Computed values

When the reaction Ti(N(CH3)2)2Cl2(g) + 2 SiHCl3(g) + 2 H2(g) → TiSi2(s) + 2 CH3NCH2(g) + 8 HCl(g) is calculated with RPBE//rev-vdW-DF2 (remark: this method missed its lab check, putting depositions too far uphill), the electronic energy of reaction is 8.31 eV, the free energy change of the reaction at 200 °C, 1 bar of each gas is 4.66 eV, the free energy change of the reaction at 300 °C, 1 bar of each gas is 3.98 eV and the free energy change of the reaction at 400 °C, 1 bar of each gas is 3.30 eV.
When the reaction Sc(acac)3(g) + 1/3 Si3H8(g) → ScSi(s) + 9/4 CH3C(O)CHCCH2(g) + 15/4 CO(g) + 61/12 H2(g) (acac: acetylacetonate) is calculated with rev-vdW-DF2 (remark: this method missed its lab check, putting depositions too far uphill), the electronic energy of reaction is 14.62 eV, the free energy change of the reaction at 200 °C, 1 bar of each gas is 6.44 eV, the free energy change of the reaction at 300 °C, 1 bar of each gas is 5.01 eV and the free energy change of the reaction at 400 °C, 1 bar of each gas is 3.57 eV.
When the reaction MoO2(acac)2(g) + 3 Si2H6(g) → Mo(s) + 2 CH2CCHCCH(g) + 6 SiO(g) + 12 H2(g) (acac: acetylacetonate) is calculated with optB88-vdW//rev-vdW-DF2 (remark: this method missed its lab check, putting depositions too far uphill), the electronic energy of reaction is 15.81 eV, the free energy change of the reaction at 200 °C, 1 bar of each gas is 3.91 eV, the free energy change of the reaction at 300 °C, 1 bar of each gas is 1.75 eV and the free energy change of the reaction at 400 °C, 1 bar of each gas is -0.40 eV.
When the net reaction Ir(CH₂CHCH₂)(CO)₃ (gas) + 6 H₂O (gas) ⟶ Ir (solid) + 3 CO₂ (gas) + 3 CO (gas) + 17/2 H₂ (gas) is calculated with rev-vdW-DF2 (remark: this method missed its lab check, putting depositions too far uphill), the electronic energy of reaction is 4.50 eV, the free energy change of the reaction at 200 °C, 1 bar of each gas is -1.25 eV, the free energy change of the reaction at 300 °C, 1 bar of each gas is -2.10 eV and the free energy change of the reaction at 400 °C, 1 bar of each gas is -2.98 eV.
We ran RPBE//rev-vdW-DF2 on the reaction WCl₆(g) + B₂H₆(g) → W(s) + 2 BCl₃(g) + 3 H₂(g) (remark: this method missed its lab check, putting depositions too far uphill) and found that its electronic energy of reaction is -1.58 eV, its free energy change of the reaction at 200 °C, 1 bar of each gas is -3.79 eV, its free energy change of the reaction at 300 °C, 1 bar of each gas is -4.16 eV and its free energy change of the reaction at 400 °C, 1 bar of each gas is -4.55 eV.
When the reaction Ru(PhEt)(chd)(g) + O3(g) → Ru(s) + PhEt(g) + C6H6(g) + O2(g) + H2O(g) (PhEt: ethylbenzene, chd: 1,3-cyclohexadiene) is calculated with rev-vdW-DF2 (remark: this method missed its lab check, putting depositions too far uphill), the electronic energy of reaction is -4.72 eV, the free energy change of the reaction at 200 °C, 1 bar of each gas is -6.32 eV, the free energy change of the reaction at 300 °C, 1 bar of each gas is -6.64 eV and the free energy change of the reaction at 400 °C, 1 bar of each gas is -6.96 eV.